Simulation summary

When the Si-C bond-breaking step in wet etching of low-k SiCOH (modeled by the SiF3-CH3 cluster) by aqueous HF2⁻ (1 further explicit water, etchant at 1 mol/L, associative path) is calculated with ωB97M-V/C-PCM//B3LYP-D4 (remark: this method missed its lab check; the change with temperature is unreliable; B3LYP-D4 and ωB97M-V disagree, so the saddle may be misplaced; with so few waters the separated reactants lie too high, so the etchant seems too reactive), the log10(k_Eyring/s⁻¹) per bond at 80 °C with 1 mol/L etchant is -7.8.